When SiH2(NHtBu)2 adsorbed on fluorinated monoclinic ZrO2(-111), with 18.0 F per nm² (coverage 0.75 per nm², intact) is calculated with r2SCAN+rVV10 (remark: the surface is metastable, as it has a lower form; a bond of the surface opens), the shortest bond from adsorbate H to surface Zr is 2.12 Å, the largest change in Si-H bond length on adsorption is 0.074 Å, the largest change in Si-N bond length on adsorption is -0.035 Å and the largest change in C-N bond length on adsorption is 0.019 Å.